Q: What does RPBE//rev-vdW-DF2 give for the reaction Ir(CH2CHCHCH2)(Cp)* + O* → Ir(CH2CHCHCH2)* + cyclo[CH(O)CHCHCHCH]* on Ir(111) (remark: this method puts whole depositions too far uphill)?
A: The reaction energy (each species adsorbed separately) is -1.81 eV.

Task: estimate the r2SCAN result for Sc-doped wurtzite AlN with Sc on 41.7% of cation sites ((0001) film, 0% epitaxial strain, one Al28Sc20N48 SQS supercell) (remark: not checked against measurements).
Answer: static permittivity perpendicular to c (at fixed strain) 9.81 and static permittivity along c (at fixed strain) 13.87

Q: What does r2SCAN give for a Ti vacancy defect (Vac_Ti) in TiAl2 (Cmmm) (axes labelled so that a is shorter than b) (remark: this method missed its lab check on diffusion in compounds; uses lower magnetic states in which it wasn't relaxed)?
A: The migration barrier (along a) is 2.39 eV, the activation energy of diffusion, formation plus migration (along a, stoichiometric crystal at 300 °C) is 3.81 eV, the migration barrier (along b) is 2.46 eV and the activation energy of diffusion, formation plus migration (along b, stoichiometric crystal at 300 °C) is 3.88 eV.

Q: What does r2SCAN give for the Σ17(334)[1-10] STGB in rocksalt MgO (remark: not checked against measurements)?
A: The work of separation to the crystal's plain, relaxed faces is 4.72 J/m² and the work of cleaving the perfect crystal on the boundary's planes is 7.03 J/m².